Simulation summary

The (111) face of L12 MnPt₃ (space group Pm3̄m, No. 221) (6.8-Å-thick slab) was studied in PBEsol (remark: doubtful: it includes the strain energy of another functional's geometry), where its surface energy γ equals 2.17 J/m^2.